A complex of a H interstitial defect and a C-on-Si antisite defect in 3C-SiC (3C polytype, charge 0, spin 1/2, about C3v symmetry, nucleus: C with 1 C at 1.57 Å and 3 Si at 1.90 to 1.95 Å, 1.57 Å from the atom with the most spin, mean of 3 alike) was studied in HSE06, where its principal ¹³C hyperfine value (smallest in size) equals -10.1 MHz, its principal ¹³C hyperfine value (middle in size) equals -14.5 MHz, its principal ¹³C hyperfine value (largest in size) equals -16.0 MHz and its core-polarization part of the isotropic ¹³C hyperfine coupling equals 0.86 MHz.